First-principles data

Task: estimate the r2SCAN on HSE06 geometries result for the (Cu$_{\mathrm{i}}$–N$_{\mathrm{O}}$) defect complex in alpha-Al$_2$O$_3$ (No. 167) (charge +1, spin 1/2, about C1 symmetry, nucleus: O with 4 Al at 1.89 to 2.06 Å and 1 Cu at 2.03 Å, 2.03 Å from the atom with the most spin) (remark: in a test radical the isotropic part was over 25% off the all-electron value).
Answer: isotropic ¹⁷O hyperfine coupling a -22.4 MHz and axial ¹⁷O hyperfine coupling b (A∥ = a + 2b) -8.26 MHz

Q: What does r2SCAN on r2SCAN+rVV10 geometries give for an unsupported 6-cation-layer Hf$_{0.5}$Zr$_{0.5}$O$_2$ ($\bar{1}$11) slab cleaved from the monoclinic P21/c phase (alternating Hf and Zr layers, bare, 2 Sm and 1 V_O per 44 Å² cell with Sm substituted for Hf, dopants in the outermost cation layer) (remark: the same calculation in r2SCAN+rVV10 missed its lab check)?
A: The segregation energy from the film's middle (negative if favorable) is -1.247 eV per Sm.

Q: What does r2SCAN meta-GGA give for Ge diffusion in bulk hcp Ru (remark: this method missed its lab check)?
A: The energy of the substitutional Ge above the most stable state of Ge there is 0.00 eV and the energy of the pair of substitutional Ge and a vacancy on Ru sites above the most stable state of Ge there is 2.39 eV.

Task: estimate the ωB97M-V//r2SCAN+rVV10 result for TaCl$_5$ on non-crystalline HfO$_2$ with 6.7 F per nm² (associative (non-dissociative) adsorption at 0.84 nm⁻²) (remark: not checked against measurements; one small patch, and a learned potential made the glass; the surface is metastable, as it has a lower form).
Answer: adsorption energy (negative if bound) -2.06 eV